Computed values

crystal & symmetry & theory & result \\
\hline
MnPd2Zn & I4/mmm & DFT-r2SCAN & orbital-resolved DOS at E$_F$ for Mn 3d (eV⁻¹ per Mn atom) 0.097; orbital-resolved DOS at E$_F$ for Pd 4d (eV⁻¹ per Pd atom) 0.054; orbital-resolved DOS at E$_F$ for Zn 3d (eV⁻¹ per Zn atom) 0.003 \\
SrLaIr2Ge4 & Amm2 & DFT-r2SCAN & orbital-resolved DOS at E$_F$ for Sr 4d (eV⁻¹ per Sr atom) 0.35; orbital-resolved DOS at E$_F$ for La 5d (eV⁻¹ per La atom) 0.62; orbital-resolved DOS at E$_F$ for La 4f (eV⁻¹ per La atom) 0.080; orbital-resolved DOS at E$_F$ for Ir 5d (eV⁻¹ per Ir atom) 0.46; orbital-resolved DOS at E$_F$ for Ge 4s (eV⁻¹ per Ge atom) 0.034; orbital-resolved DOS at E$_F$ for Ge 4p (eV⁻¹ per Ge atom) 0.33 \\
BaCa$_4$Ag$_2$ & P2$_1$/m & DFT-r2SCAN & orbital-resolved DOS at E$_F$ for Ba 5d (eV⁻¹ per Ba atom) 1.17; orbital-resolved DOS at E$_F$ for Ca 3d (eV⁻¹ per Ca atom) 0.63; orbital-resolved DOS at E$_F$ for Ag 4d (eV⁻¹ per Ag atom) 0.032 \\
Pd$_3$Cu$_2$In$_2$ & C2/m & DFT-r2SCAN & orbital-resolved DOS at E$_F$ for Pd 4d (eV⁻¹ per Pd atom) 0.22; orbital-resolved DOS at E$_F$ for Cu 3d (eV⁻¹ per Cu atom) 0.11; orbital-resolved DOS at E$_F$ for In 5s (eV⁻¹ per In atom) 0.10; orbital-resolved DOS at E$_F$ for In 5p (eV⁻¹ per In atom) 0.36 \\
Sc$_3$Pd$_2$Ga$_7$ & Cmmm & DFT-r2SCAN & orbital-resolved DOS at E$_F$ for Sc 3d (eV⁻¹ per Sc atom) 0.74; orbital-resolved DOS at E$_F$ for Pd 4d (eV⁻¹ per Pd atom) 0.21; orbital-resolved DOS at E$_F$ for Ga 4s (eV⁻¹ per Ga atom) 0.030; orbital-resolved DOS at E$_F$ for Ga 4p (eV⁻¹ per Ga atom) 0.27 \\
PdAu2Al2 & Cmc21 & DFT-r2SCAN & orbital-resolved DOS at E$_F$ for Pd 4d (eV⁻¹ per Pd atom) 0.21; orbital-resolved DOS at E$_F$ for Au 5d (eV⁻¹ per Au atom) 0.076; orbital-resolved DOS at E$_F$ for Al 3p (eV⁻¹ per Al atom) 0.34 \\
AuTi$_2$S$_4$ & Fd$\bar{3}$m & DFT-r2SCAN & orbital-resolved DOS at E$_F$ for Au 5d (eV⁻¹ per Au atom) 0.047; orbital-resolved DOS at E$_F$ for Ti 3d (eV⁻¹ per Ti atom) 1.13; orbital-resolved DOS at E$_F$ for S 3p (eV⁻¹ per S atom) 0.077 \\
Au$_5$ZnGa & Cmcm & DFT-r2SCAN & orbital-resolved DOS at E$_F$ for Au 5d (eV⁻¹ per Au atom) 0.079; orbital-resolved DOS at E$_F$ for Zn 3d (eV⁻¹ per Zn atom) 0.005; orbital-resolved DOS at E$_F$ for Ga 4s (eV⁻¹ per Ga atom) 0.10; orbital-resolved DOS at E$_F$ for Ga 4p (eV⁻¹ per Ga atom) 0.47 \\
NaCdBi & P63mc & r2SCAN+rVV10 & orbital-resolved DOS at E$_F$ for Cd 4d (eV⁻¹ per Cd atom) 0.001; orbital-resolved DOS at E$_F$ for Bi 6s (eV⁻¹ per Bi atom) 0.001; orbital-resolved DOS at E$_F$ for Bi 6p (eV⁻¹ per Bi atom) 0.032 \\
SrCu$_3$Al$_5$ & Cmcm & DFT-r2SCAN & orbital-resolved DOS at E$_F$ for Sr 4d (eV⁻¹ per Sr atom) 0.43; orbital-resolved DOS at E$_F$ for Cu 3d (eV⁻¹ per Cu atom) 0.073; orbital-resolved DOS at E$_F$ for Al 3p (eV⁻¹ per Al atom) 0.30 \\
La$_8$RhIr$_4$ & R$\bar{3}$m & DFT-r2SCAN & orbital-resolved DOS at E$_F$ for La 5d (eV⁻¹ per La atom) 0.75; orbital-resolved DOS at E$_F$ for La 4f (eV⁻¹ per La atom) 0.066; orbital-resolved DOS at E$_F$ for Rh 4d (eV⁻¹ per Rh atom) 0.16; orbital-resolved DOS at E$_F$ for Ir 5d (eV⁻¹ per Ir atom) 0.11 \\
CaPt$_2$Si$_3$ & C2/m & DFT-r2SCAN & orbital-resolved DOS at E$_F$ for Ca 3d (eV⁻¹ per Ca atom) 0.18; orbital-resolved DOS at E$_F$ for Pt 5d (eV⁻¹ per Pt atom) 0.14; orbital-resolved DOS at E$_F$ for Si 3p (eV⁻¹ per Si atom) 0.18 \\
Sc$_2$MgNi$_2$ & P4/mbm & DFT-r2SCAN & orbital-resolved DOS at E$_F$ for Sc 3d (eV⁻¹ per Sc atom) 1.10; orbital-resolved DOS at E$_F$ for Ni 3d (eV⁻¹ per Ni atom) 0.37 \\
NH4ReCl6 & C2/c & r2SCAN+rVV10 & orbital-resolved DOS at E$_F$ for N 2p (eV⁻¹ per N atom) 0.008; orbital-resolved DOS at E$_F$ for H 1s (eV⁻¹ per H atom) 0.002; orbital-resolved DOS at E$_F$ for Re 5d (eV⁻¹ per Re atom) 1.89; orbital-resolved DOS at E$_F$ for Cl 3p (eV⁻¹ per Cl atom) 0.31 \\
AgAuSn$_2$ & P2$_1$/m & DFT-r2SCAN & orbital-resolved DOS at E$_F$ for Ag 4d (eV⁻¹ per Ag atom) 0.053; orbital-resolved DOS at E$_F$ for Au 5d (eV⁻¹ per Au atom) 0.11; orbital-resolved DOS at E$_F$ for Sn 5s (eV⁻¹ per Sn atom) 0.10; orbital-resolved DOS at E$_F$ for Sn 5p (eV⁻¹ per Sn atom) 0.48 \\
CrFePd14 & P4/mmm & DFT-r2SCAN & orbital-resolved DOS at E$_F$ for Cr 3d (eV⁻¹ per Cr atom) 1.52; orbital-resolved DOS at E$_F$ for Fe 3d (eV⁻¹ per Fe atom) 0.30; orbital-resolved DOS at E$_F$ for Pd 4d (eV⁻¹ per Pd atom) 1.01 \\